Computed values

According to HISS+SOC, LiLuTe2 (11-20) (R-3m) (14.7 Å film) has an ionization potential of 5.26 eV.

According to LDA, AgAs2 (100) (P2_1/c) (11.7 Å film) has an ionization potential of 4.50 eV.

At the PBEsol level, the (11-20) surface of RaCd2As2 (P-3m1) (9.1 Å film) shows an ionization potential of 3.76 eV.

According to mTASK, a freestanding sheet of CdCl2-type CoCl2 (2 layers) has an ionization potential of 6.69 eV.

According to PBEsol, RbKMgH4 (100) (I4mm) (4.1 Å film) has an ionization potential of 3.61 eV.

At the HSEsol level, Cs2AgAuCl2Br4 (100) (I4/mmm) (15.1 Å film) shows an ionization potential of 6.90 eV.

At the mTASK level, a freestanding sheet of ordered Sb2SSe0.5Te1.5 (Cm) (1 layer) (remark: doubtful) shows an ionization potential of 6.03 eV.

According to r2SCAN, the (11-20) surface of Ga3AlAs4 (P3m1) (10.0 Å film) has an ionization potential of 5.44 eV.

At the mBEEF level, RbLi2F3 (100) (Immm) (7.7 Å film) shows an ionization potential of 7.37 eV.

At the LDA level, the (11-20) surface of Ba2AuP (R3m) (11.4 Å film) shows an ionization potential of 3.09 eV.

According to r2SCAN+rVV10, a freestanding sheet of NiBi2F8 has an ionization potential of 7.76 eV.

According to HSE06, ordered BeHg0.5Zn0.5Te2 (11-20) (P3m1) (4.2 Å film) has an ionization potential of 6.20 eV.

At the LDA level, Al2Te3 (010) (Cc) (19.0 Å film) shows an ionization potential of 5.01 eV.

According to r2SCAN, CdZn2SeTe2 (100) (I-4m2) (6.4 Å film) has an ionization potential of 5.40 eV.

At the HSE06 level, the (100) surface of Ru2CuO6 (P42/mnm) (9.0 Å film) shows an ionization potential of 6.78 eV.

According to HSE06, CdInSbSe (11-20) (R3m) (6.7 Å film) has an ionization potential of 5.45 eV.

According to r2SCAN, the (010) surface of SnO (P212121) (5.4 Å film) has an ionization potential of 5.48 eV. In the lab, SnO (P4/nmm) shows an ionisation energy of 4.65 eV (film, p-type, measured in air, photoelectron spectroscopy in air).

At the r2SCAN+rVV10 level, MgAg2GeS4 (100) (I-4) (5.6 Å film) shows an ionization potential of 5.95 eV.

According to TASK, a freestanding sheet of VPO5 (P4/nmm) (1 layer) has an ionization potential of 8.08 eV.

At the HSE12 level, TiSiO4 (100) (P-42_1m) (10.9 Å film) shows an ionization potential of 9.16 eV.

According to HSE06, the (001) surface of SnGe2 (I41/amd) (4.5 Å film, hydrogen-capped) has an ionization potential of 5.60 eV.

According to r2SCAN, Ba4SbI5 (010) (C2/m) (10.1 Å film) has an ionization potential of 3.77 eV.

At the LDA level, ordered K0.5Na0.5HgBr3 (11-20) (R-3) (7.1 Å film) shows an ionization potential of 6.67 eV.

At the r2SCAN level, Zr2TiO6 (100) (P4_2/mnm) (9.5 Å film) shows an ionization potential of 7.82 eV.